formula	case	functional	remark	infrared intensity per cell of a single line as high as the gain peak [km/mol]
otherwise H-saturated Si(110) surface	gain peak (mostly the scissor of BH2 bonded to Si) in the infrared difference spectrum (after less before, reacting groups only, field normal to the surface, 20 cm-1 line width) of the step BH3(g) → BH2* + H* (at two bonded surface atoms (bare Si and bare Si)), 1.3 nm² cell	r²SCAN+rVV10	not checked against measurements; the product may have lower forms	10
bare tungsten (110) substrate	gain peak (mostly the C-H stretch of CH3 bonded to N; the higher in wavenumber of 2 such) in the infrared difference spectrum (after less before, reacting groups only, field normal to the surface, 20 cm-1 line width) of the step SiMe3(NMe2) → SiMe3* + NMe2*, 1.1 nm² cell	r²SCAN+rVV10	not checked against measurements; the product may have lower forms	55